HfZrO4 in P-1, #2, Li substitutional on Hf, an ordered alloy / HSE06 hybrid DFT / nearest-neighbour Li–O distance, charge state +1: 1.90 angstrom / Li displacement from the ideal lattice site, charge state +1: 0.79 angstrom / nearest-neighbour Li–O distance, charge state 0: 1.91 angstrom / Li displacement from the ideal lattice site, charge state 0: 0.54 angstrom / nearest-neighbour Li–O distance, charge state -1: 1.96 angstrom / Li displacement from the ideal lattice site, charge state -1: 0.33 angstrom
rhombohedral YOF in R-3m, #166, Li in an interstitial position / DD-RSH-CAM / nearest-neighbour Li–O distance, charge state +1: 2.17 angstrom
tetragonal perovskite BaTiO3, Li substitutional on Ba / r2SCAN meta-GGA (remark: the perfect host is probably unstable at 0 K) / nearest-neighbour Li–O distance, charge state +1: 1.97 angstrom / Li displacement from the ideal lattice site, charge state +1: 0.85 angstrom / nearest-neighbour Li–O distance, charge state -1: 2.09 angstrom / Li displacement from the ideal lattice site, charge state -1: 1.10 angstrom